At the r²SCAN level, Si on the N site (next to 3 Ga and 1 Sc) in ScGa2N3 (space group #186) (1 in 24) shows an energy of substitution of 4.35 eV.